DFT results

Crystal	Symmetry	Case	Theory	Remark	Result
cubic Y2O3	Ia-3	interstitial H next to interstitial O, charge 0, spin 1/2, about C1 symmetry, nucleus: O with 4 Y at 2.25 to 2.30 Å, 2.77 Å from the atom with the most spin	PBEsol on HSE06 geometries	this charge is never the stable one	a_iso(¹⁷O) -5.29 MHz; uniaxial hyperfine constant b of the oxygen-17 nucleus (A∥ = a + 2b) -7.80 MHz; CQ(¹⁷O) -0.87 MHz; integrated spin magnetization in the atom's Voronoi volume 0.049 electrons
6-atom Re cluster on the bare GaN(101̄0) surface	-	lowest form found, unreacted with the surface	HSE06+D3(BJ)//r²SCAN+rVV10	the same calculation in r2SCAN+rVV10 missed its lab check; a larger cell may hold a lower, longer shape; rests on an intact structure that is metastable against reacting with the surface; the flat form isn't level	island binding energy per atom with respect to well-separated adatoms (> 0 if bound) 2.30 eV; average energy per atom needed to remove all atoms of the cluster from the surface to vacuum as free atoms 5.16 eV; splitting energy into 4-atom + 2-atom adsorbed clusters 4.46 eV